{"formula": "model 2 of the polar SiO2/4H-SiC interfaces", "case": "C atom (bonded to 4 Si at 1.88 to 1.90 Å; 6.4 Å into the 4H-SiC from the interface at the Si face (0001) of 4H-SiC) in a stack", "xc": "HSE06", "remark": "one small model of the interface", "intrinsic-atomic-orbital (IAO) charge of C (ground state) [e]": -1.06}